Calculated properties

We ran HSE06 on monoclinic Fe₃(SO₄)₄·2H₂O (space group P2₁/c) and found that its calculated electronic band gap is 1.09 eV. We ran r²SCAN+rVV10 on triclinic C₁₃H₁₂N₄O₇ (space group P1̄) and found that its effective electron mass in the a direction is 3.0 m₀ and its electron effective mass at 3° from the normal to the ac plane is 14 m₀. We ran r²SCAN on orthorhombic La₂MnGe₃ (space group Fmmm) and found that its per-atom electron population of the occupied La(5d) states is 2.2, its mean energy of the filled lanthanum 5d states measured from the Fermi level is -2.23 eV, its per-atom electron population of the occupied La(4f) states is 0.2, its mean energy of the filled lanthanum 4f states measured from the Fermi level is -1.65 eV, its per-atom electron population of the occupied Mn(3d) states is 5.6 and its mean energy of the filled manganese 3d states measured from the Fermi level is -3.11 eV. When hexagonal Pd₆ZnSb₂ (space group P6̄2m) is calculated with r²SCAN, the volume-normalised absorption cross-section of a small spherical particle in water over 400–700 nm is 17 μm²/μm³ and the volume-normalised absorption cross-section of a small spherical particle in water over 700–1350 nm is 6.1 μm²/μm³.